Calculated properties

| compound | space group | system | functional | result |
|---|---|---|---|---|
| PbAg₅F₈ | I4̄ | - | DFT (r2SCAN) | volume per atom 13.9 Å³ per atom |
| Bi₂₄O₃₇ | P1 | - | DFT (r2SCAN) | volume per atom 17.1 Å³ per atom |
| Ba2PbCeO6 | P21/c | - | DFT (r2SCAN) | formation energy per atom -2.70 eV atom⁻¹ |
| Be₂Zn₄As₃N₉ | P2₁ | aluminum-on-zinc substitution | the study of a defect in HSE06 (with r2SCAN's lattice and size correction) | Al donor level below the conduction band minimum (HSE06) 0.58 eV; defect acceptor ionization energy EA − EV calculated with HSE06 3.26 eV; deepest defect energy level above the VBM or below the CBM, whichever is closer (DFT-HSE06) 0.58 eV |